Simulation summary

crystal, symmetry, system, functional, remark, result, experiment
NbBiLi2O6, R-3, -, HSE06@PBE, -, calculated band gap 2.71 eV, -
AlInN2(110) slab, I-42d, 10.0 Å film, r²SCAN, -, electron affinity (EA) 4.13 eV, -
TiCo, Pm-3m, "(110) surface, 8.3 Å film", PBEsol, doubtful, γ_surf 1.95 J m⁻², -
Al2InN3, Cmc2_1, -, r²SCAN+D3(BJ), -, conduction-band effective mass 0.28 m₀, -
MoSSe, Cm, "nanosheet, 1 layer", r²SCAN+D3(BJ), -, ionization potential 5.80 eV, -
ZnMg5O6(100) slab, C2/m, 12.8 Å film, LDA, doubtful: it includes the strain energy of another functional's geometry, γ_surf 1.24 J m⁻², -
MoZrCN(11-20) slab, P3m1, 9.0 Å film, LDA, -, density of electronic states g(E) within roughly 0.2 eV on either side of the Fermi level 0.486 states/eV per atom, -
CuO (cupric oxide), P4_2/mmc, -, PBE, -, E_f -0.56 eV atom⁻¹, "CuO (tenorite, C2/c): formation enthalpy = -156.1 kJ/mol (298.15 K)"
fully lithiated graphite (LiC6), -, "neutral lithium vacancy defect (Vac_Li), 42-atom cell, Li-rich", r²SCAN, -, formation energy E_f 0.29 eV, -
SnAuAg(100) slab, I4mm, 5.5 Å film, PET-OMat-S (machine-learned potential), -, γ_surf 0.61 J m⁻², -
SnSeS, Imma, "neutral sulfur vacancy defect (Vac_S), 24-atom cell", r²SCAN, -, mean outward NN displacement Δr around the defect 0.099 Å; largest displacement magnitude among host-lattice atoms 0.439 Å, -
Nb2HfSnS8, P3m1, "neutral sulfur vacancy defect (Vac_S) (site 2 of 8), 48-atom cell", PBE+D3(BJ), -, mean outward NN displacement Δr around the defect 0.019 Å; largest displacement magnitude among host-lattice atoms 0.029 Å, -